Q: What does rev-vdW-DF2 give for interstitial H beneath the Si-terminated (101̄1) surface of hexagonal MoSi₂ (H coverage of 1.4 atoms/nm², most favorable site at most 2.15 Å beneath the surface)?
A: The H vibrational frequency (lowest of three modes, frozen lattice) is 430 cm-1, the middle of the three vibrational frequencies of H (host atoms fixed) is 707 cm-1 and the H vibrational frequency (highest of three modes, frozen lattice) is 820 cm-1.

Task: estimate the binary-encounter-Bethe (BEB) theory on G0W0 levels//ωB97X-D3(BJ) result for gaseous CoH(CO)2 (name: dicarbonylhydridocobalt) (remark: not checked against measurements).
Answer: maximum total EI cross section 10.3 Å² and electron energy E_max at peak ionization cross section 100 eV

Q: What does r2SCAN+rVV10 give for a surface Ga atom (bonded to 3 As, and to F of the adsorbate; 0.2 Å below the adsorbate-free surface's top heavy atom) beside reacted F2 (split into F (on As) and F (on Ga)) on clean GaAs(110) (adsorption density 0.74 nm⁻²) (remark: other products may be lower)?
A: The shortest Ga-As bond distance is 2.42 Å, the d_max(Ga–As) is 2.56 Å and the gallium–fluorine bond distance to the adsorbate is 1.77 Å.

Task: estimate the HSE06 on r2SCAN+rVV10 geometries result for rock salt GaN with Zn on 12.5% of the cation sites and Ge on 12.5% of the cation sites (stress-free, one quasi-random Ga36Zn6Ge6N48 cell) (remark: not checked against measurements).
Answer: ΔE_VBM with respect to the wurtzite phase (aligned at anion sites) -0.05 eV and shift of the conduction band minimum from its wurtzite-phase value, referenced to the anions -0.95 eV

Task: estimate the r2SCAN result for Sc diffusion in bulk fcc Rh (remark: this method missed its lab check).
Answer: vacancy-mediated migration barrier of substitutional Sc on Rh sites, as an Sc–vacancy pair 1.83 eV

Task: estimate the r2SCAN on r2SCAN+rVV10 geometries result for intact adsorbed HNEtMe on bare TiN(100) (coverage 0.86 per nm²).
Answer: Φ_(surface+adsorbate) 2.13 eV

Task: estimate the PBEsol at r2SCAN's lattice result for P on C's site next to Si on C's site in 4H-SiC (P63mc) (4H polytype, charge +1, Cs symmetry, local vibrational mode: the 3rd highest of 3, mainly a stretch of Si-Si, in a phonon gap) (remark: its lab check passed, but had no case like this).
Answer: harmonic vibrational wavenumber 637 cm-1

Task: estimate the PW6B95-D3(BJ)//ωB97X-D3(BJ) result for the vapor-phase ligand metathesis of MoH(O)₂Br with SiH₄ giving MoH₂(O)₂ and SiH₃Br (remark: not checked against measurements).
Answer: enthalpy of activation at 298 K (singlet pathway, from separated reactants) 77.3 kJ/mol

Task: estimate the transition-state theory on PBEsol with r2SCAN+rVV10's prefactor result for an isolated Zr adatom at a close-packed step edge of Pt(100) (remark: the same calculation in r2SCAN+rVV10 missed its lab check on barriers; the adatom is metastable, as it's lower once it enters or rearranges the surface).
Answer: edge-diffusion jump rate per path along the base of the step at 25 °C 0.023 s⁻¹, edge-diffusion jump rate per path along the base of the step at 100 °C 17 s⁻¹, edge-diffusion jump rate per path along the base of the step at 250 °C 31000 s⁻¹ and edge-diffusion jump rate per path along the base of the step at 400 °C 2e+06 s⁻¹

Q: What does optB88-vdW//rev-vdW-DF2 give for the reaction CH3CC* → CH2CC* + H* on Hf/N-terminated HfN(100) (remark: not checked against measurements)?
A: The ΔE_rxn (species adsorbed separately) is -0.20 eV.

Q: What does ωB97X-D3(BJ) give for the product complex of the gas-phase silylation Mo(CH2CHCH2)Cp(CO)2 + SiH2Cl2 → Mo(SiHCl2)Cp(CO)2 + CH3CHCH2 (singlet state)?
A: The r(H–C) for the bond made in the reaction is 1.10 Å and the hydrogen-carbon bond order from Mayer analysis for the bond that the reaction forms is 0.96.

Task: estimate the HISS result for an O-vacancy center plus extra H in the near-interface region of the HfO₂/Ge(001) structure (a-HfO₂, 0.4 Å from interface 1 = upper Ge(001) surface in contact with HfO₂) (remark: one site in one model; a nearby site is lower; a lower state of another sort isn't counted; includes a wider rearrangement of the stack; a lower structure may be missing; a broken-symmetry spin state; not checked against measurements).
Answer: binding energy of H relative to a free H atom (positive if bound), charge state +2 before and after binding 4.06 eV